Calculated properties

DFT (r2SCAN) gives AlMn9 [P4/mmm] a ΔHf of -0.05 eV per atom.
a search for hops corrected in HSE06 (with a learned potential, which alone relaxed some or all structures) gives Bi6IrO12 [R-3] (remark: here with no correction for the supercell's size) an Em(V_O) for 3D percolation (HSE06) of 0.89 eV.
DFT (r2SCAN) predicts that SnBaAs2 [C2/c] has a crystallographic density Dx of 5.27 g/cm^3, an energy above the lowest-energy combination of other phases of -3 meV/atom and an E_coh of 3.54 eV per atom.
hybrid DFT (HSE06) predicts that BSe [P63/mmc] has a calculated lowest direct bandgap of 3.65 eV and a calculated band gap in the presence of spin-orbit coupling of 2.34 eV.
DFT (r2SCAN) predicts that cubic WC (no spin) has a ΔHf of 0.32 eV per atom. Experimentally, WC (α, P-6m2) has a formation enthalpy of -40 kJ/mol, or -0.207 eV/atom (single crystal).
r2SCAN+rVV10 predicts that Ga5NaS8 [P-4] has a magnetization M of 0.00 μB/atom.
r2SCAN+rVV10 predicts that AgBa6S5 [P-3m1] has a ΔHf of -2.03 eV per atom.
DFT (r2SCAN) predicts that Si4B4O7N4H2 [P-1] has a ΔHf of -2.02 eV per atom.
DFT (r2SCAN) gives Be4ScHo3Si4 [P-3m1] a crystallographic density Dx of 5.73 g/cm^3, an energy above the lowest-energy combination of other phases of 2 meV/atom and a total density of states (TDOS) at EF of 0.41 per eV per atom.
DFT (r2SCAN) gives Zr4C3Bi2 [P-3m1] a crystallographic density Dx of 8.06 g/cm^3, an E_coh of 6.40 eV per atom and a total density of states (TDOS) at EF of 0.178 per eV per atom.
hybrid DFT (HSE06) gives Na2TeO3 [P21/c] a calculated electronic band gap of 4.34 eV.
DFT (r2SCAN) predicts that ZrHfC2 [I41/amd] has an elastic shear modulus of 183 GPa and an elastic modulus of 437 GPa.
DFT (r2SCAN) gives Nb4TiHf2C5 [P-3m1] an elastic shear modulus of 143 GPa and an elastic modulus of 357 GPa.
DFT (r2SCAN) predicts that Cu5Th [F-43m] has a ΔHf of -0.13 eV per atom.
r2SCAN+U predicts that FeNi23Zn6O30 [Cm] has an elastic modulus of 253 GPa.
DFT (r2SCAN) predicts that AlCuSi2P4 [Pmn21] has a ΔHf of -0.38 eV per atom.
HSE06, as a correction to r2SCAN+rVV10 predicts that the (100) surface of HgCd2SeS2 [Cmc21] has a HSE06 E_vac − E_VBM at the most stable surface of 6.27 eV and a depth of the HSE06 conduction band minimum below the vacuum level of 4.83 eV.
r2SCAN+rVV10 predicts that Ti3Zn2Se2S6 [P4332] has an elastic shear modulus of 29 GPa and an elastic modulus of 75 GPa.
DFT (r2SCAN) predicts that Y2GeSi [P21/m] has a magnetization M of 0.00 μB/atom.
DFT (r2SCAN) gives the (1-11) surface of PbLa7GaAl7O24 [P1] a surface energy of 1.41 J m-2.
the study of doping limits (r2SCAN+rVV10, against HSE06's band edges) predicts that P2O3 [P21] has a p-type dopability limit above the valence band edge of -0.92 eV.
r2SCAN+rVV10, without spin-orbit coupling, averaged at 300 K, over all directions predicts that BeCdTe2 [Pna21] has a ⟨mh*⟩ of 0.67 m_0.
r2SCAN+rVV10 predicts that CaZn2MnN16H32Cl8 [P2/m] has a compression modulus of 28 GPa.
hybrid DFT (HSE06) gives CsCuZnTe2 [I-4m2] a calculated electronic band gap of 1.76 eV.
RPBE predicts that the (001) facet of TlCoWTa [I4/mmm] (slab: large) has an energy of hydrogen adsorption with the revised Perdew–Burke–Ernzerhof (RPBE) functional of 0.22 eV.
DFT (r2SCAN) predicts that MnSiTe3 [P-31m] has a calculated electronic band gap of 0.00 eV.
DFT (PBEsol) predicts that SnZr4B2N2 [P63mc] has an elastic shear modulus of 133 GPa and an elastic modulus of 325 GPa.
DFT (r2SCAN) gives ULa2O6 [Cc] a mean atomic volume of 15.7 Å3/atom.
DFT (r2SCAN) predicts that AgLi2SbS4 [I-42m] has a ΔHf of -0.73 eV per atom.
r2SCAN+rVV10 gives the (10-10) facet of Ba3Zn3TeO14P2 [P321] an electron affinity at the semilocal level of 1.93 eV and a depth of the valence band maximum below the vacuum level in semilocal DFT of 5.66 eV.
hybrid DFT (HSE06) predicts that ScBiO4 [P-1] has a calculated lowest direct bandgap of 2.13 eV.
DFT (r2SCAN) predicts that Na2CdGeO4 [I-42m] has a mean atomic volume of 14.4 Å3/atom.